Computed values

Q: What does GGA-PBEsol give for C on the Se site in zinc(II) selenide (ZnSe) (q = -2)?
A: The distance from C to Zn (the 4 nearest Zn) is 1.94 Å and the stretching force constant between C and Zn (the 4 nearest Zn) is 9.7 eV/Å².

Q: What does B2GP-PLYP-D3(BJ)//ωB97X-D3(BJ) give for the gas-phase ion-pair formation e⁻ + Sc(NH2)(OEt)2 → Sc(OEt)2⁺ + NH2⁻ + e⁻ (remark: not checked against measurements)?
A: The thermochemical threshold energy at 0 K is 9.19 eV.

Task: estimate the LAK on r2SCAN geometries result for GaP (F-43m) with Te on 3.12% of the P sites (7.7×10²⁰ cm⁻³) (periodic array of neutral dopants, at the undoped r2SCAN lattice, no spin-orbit coupling) (remark: not checked against measurements).
Answer: dopant scattering potential for electrons (rms matrix element times cell volume, between states 1.15 Å⁻¹ apart and 0.03 eV from the band edge) 96 eV Å³

Task: estimate the rev-vdW-DF2 result for the band of the Si-O stretch of O bonded to Ga and Si (mixed with the Ga-O stretch of O bonded to Ga and Si; one mode per cell) at the reacting site after the step O-H* + SiMe3(NMe2) → O-SiMe3* + HNMe2 on a-InGaZnO<sub>4</sub> surface at a coverage of 6.9 OH/nm² (supercell cross-section 1.2 nm²) (remark: such values missed their lab check in r2SCAN+rVV10; one small patch, and a learned potential made the glass; the product may have lower forms).
Answer: harmonic wavenumber 950 cm-1

Task: estimate the harmonic transition-state theory on rev-vdW-DF2 result for the reaction Al(EtCp)I2* → AlI2* + (EtCp)* on Al-terminated Ni2Al3(10-11) (remark: this method missed its lab check on barriers).
Answer: log10 of the backward rate constant in s⁻¹ (300 °C, per site at unit coverages) 5.9 and log10 of the reaction probability per collision from the gas (300 °C) 0.0

Task: estimate the r2SCAN ΔSCF on r2SCAN+rVV10 geometries result for an F atom (in F2HN, which has no bond to the surface; bonded to N; one of 2 alike) of reacted NF3 (split into F2HN (with H from the slab, with no bond to the surface) and F (on Ti)) on NH/TiN(111) (1 ML, bulk-continuation N sites) (adsorption density 1.08 nm⁻²) (remark: its lab check passed, but had no case like this; an idealized termination; other products may be lower; a charge-transfer final state, so the main line may lie higher).
Answer: core-level F 1s binding energy (from the Fermi level, calibrated to one measured line) 686.53 eV

Q: What does PW6B95-D3(BJ)//ωB97X-D3(BJ) give for the reactant complex of the gas-phase ligand exchange AlH(CH3)2 + Al(N(CH3)2)3 → Al(N(CH3)2)(CH3)2 + AlH(N(CH3)2)2 (singlet spin state) (remark: not checked against measurements)?
A: The enthalpy at 298 K relative to the separated reactants is -146.0 kJ/mol.

Task: estimate the r2SCAN+rVV10//rev-vdW-DF2 result for AlH<sub>2</sub> adsorbed on the Al/Cu-terminated (101) surface of θ-CuAl<sub>2</sub> (remark: the same calculation in rev-vdW-DF2 missed its lab check).
Answer: formation energy (against Al(s) and H2(g)) -0.09 eV

Task: estimate the rev-vdW-DF2//r2SCAN+rVV10 result for the reaction HCl(g) → HCl(surface, split or whole) on H-passivated 4H-SiC(0001), one H on each outermost Si, after 3.1 HCl per nm² have been taken up (0.98 nm^2 surface supercell) (remark: r2SCAN+rVV10 missed its lab check on metals; a rebuilt layer, which a real surface needn't reach; on the hexagonally stacked one of this polytype's two terraces).
Answer: mean reaction energy (from zero up to this coverage) -0.56 eV and mean reaction energy (from 2.0 per nm² up to this coverage) -0.65 eV

Task: estimate the r2SCAN ΔSCF on r2SCAN+rVV10 geometries result for a C atom (bonded to H and 2 C; C-C 1.37 to 1.43 Å) of intact adsorbed Ru(EtCp)2 on bare Si0.5Ge0.5(100), with buckled dimers (p(2×2)) (coverage 0.82 per nm²) (remark: not checked against measurements; one random arrangement of the alloy; partly dissociated, with a bond stretched by over 18%).
Answer: initial-state part of the C 1s shift (relative to C bonded to H, 2 C and Ru in gaseous Ru(EtCp)2, 1.43, 1.43 and 2.18 Å from its heavy neighbours) 0.79 eV

Task: estimate the DD-PBE0 on HSE06 geometries result for H in an interstitial position adjacent to C on the O site in hafnium dioxide (HfO<sub>2</sub>) (Pca2<sub>1</sub>, No. 29) (charge 0, spin 1/2, on the O site with 3 Hf at a mean 2.10 Å, about C1 symmetry, nucleus: Hf with 6 O at 2.07 to 2.22 Å, 1 C at 2.14 Å and 1 H at 2.55 Å, 2.14 Å from the atom with the most spin) (remark: this charge is never the stable one; the electron may be partly the host's own).
Answer: net spin on the atom (in its Voronoi cell) 0.004 electrons

Task: estimate the RPBE//rev-vdW-DF2 result for AlH(CH<sub>3</sub>)<sub>2</sub> adsorbed on the N(CH<sub>3</sub>)<sub>2</sub>-precovered Al-terminated Al<sub>3</sub>Ta(110) surface (3.6 N(CH<sub>3</sub>)<sub>2</sub>/nm²) (cell cross-section 1.4 nm^2) (remark: the same calculation in rev-vdW-DF2 missed its lab check on clean surfaces).
Answer: adsorption energy (negative if bound) 0.31 eV and change in adsorption energy from the clean surface (positive if weaker) 1.32 eV

Task: estimate the PBEsol on HSE06 geometries result for C on the Al site adjacent to C on the Al site in α-aluminium oxide (charge +3, spin 1/2, about C1 symmetry, nucleus: C with 3 O at 1.27 to 1.31 Å, part of the defect, 4.17 Å from the atom with the most spin).
Answer: isotropic ¹³C hyperfine coupling a -0.05 MHz, axial ¹³C hyperfine coupling b (A∥ = a + 2b) 0.18 MHz and net spin on the atom (in its Voronoi cell) 0.000 electrons

Q: What does r2SCAN+rVV10 give for the etch step (*O)2Si(OH)2 + H2O(g) → (*O)Si(OH)3 + *OH (H2O breaking the Si-O back bond, with a neighbouring group of the surface as the proton's relay; once the site has reacted with 1 H2O) on hydroxylated (101) face of α-cristobalite (SiO<sub>2</sub>) bearing 4.9 Q³ silanols per nm² (supercell cross-section 1.63 nm²)?
A: The length of the new Si-O bond in the product is 1.64 Å, the length of the new O-H bond in the product (shorter of two) is 0.96 Å and the length of the new O-H bond in the product (longer of two) is 0.97 Å.

Task: estimate the r2SCAN+rVV10 result for the ligand transfer F* + Al(C2H5)3 → C2H5* + AlF(C2H5)2, which hands C2H5 to a top Hf atom (originally bonded to 6 F) on (100) surface of HfF<sub>4</sub> (1.52 nm^2 surface supercell) (remark: this method missed its lab check on barriers; a higher saddle may lie on the way).
Answer: activation barrier (from the adsorbed state) 0.26 eV, transition-state energy (relative to the separated reactants) -1.52 eV, reverse barrier (from an intermediate) 0.52 eV and overall barrier (largest rise from any state to a later one, desorption included) 2.13 eV

Task: estimate the harmonic transition-state theory on RPBE//rev-vdW-DF2 result for the reaction Al(N(CH3)2)3* → Al(N(CH3)2)2* + N(CH3)2* on Al/Sc-terminated Al3Sc(111) precovered with 7.9 Br per nm² (2.03 nm² cell) (remark: the surface itself rearranges; the layer rearranges into a higher form than its reference, and a lower one may exist; only an estimate, as no saddle converged; may be too fast, as any rise to the separated fragments isn't counted; the reactant is unbound in this method, so this means little).
Answer: log10 of the forward rate constant in s⁻¹ (200 °C) -18.8, log10 of the forward rate constant in s⁻¹ (300 °C) -13.6 and log10 of the forward rate constant in s⁻¹ (400 °C) -9.9